DFT results

hybrid DFT (HSE06) predicts that MgHf2C (R-3m) has a volume of 18.1 Å³ per atom.

DFT-LDA predicts that ordered InSb0.5As0.5 (P4/mmm) (3 + 3 superlattice) has a density of states within about 0.4 eV of the Fermi level of 0.532 states/eV per atom.

hybrid DFT (HSE06) predicts that PdPtB (Pmn2_1) (1 + 1 superlattice) has a density of states within about 0.4 eV of the Fermi level of 0.210 states/eV per atom, a shear modulus (Hill average) of 54.63 GPa, a Young's modulus (Hill average) of 150.7 GPa, a highest zone-centre vibration of the computed cell of 598.6 cm⁻¹, a Poisson's ratio (Hill average) of 0.380 and a longitudinal speed of sound in a polycrystal of 4.566 km/s.

DFT (PBEsol) gives KAu2As (I-42d) a volume of 31.4 Å³ per atom.